DFT results

| formula | method | remark | Allen-Feldman thermal conductivity at 600 K [W/m-K] |
|---|---|---|---|
| amorphous Ge24Sn11Se38Te27 | r2SCAN+rVV10 | a learned potential made the glass; this method failed its lab check; its conductivities tend to be low | 0.144 |
| In₀.₁Ge₀.₀₈As₀.₅Se₀.₃₂ glass | r2SCAN+rVV10 | a learned potential made the glass; this method failed its lab check; its conductivities tend to be low | 0.179 |
| Sb₀.₂₆Se₀.₇₄ glass | r2SCAN+rVV10 | a learned potential made the glass; this method failed its lab check; its conductivities tend to be low | 0.155 |
| amorphous Ge21S44Te35 | r2SCAN+rVV10 | a learned potential made the glass; the alloy has partly unmixed; this method failed its lab check; its conductivities tend to be low | 0.152 |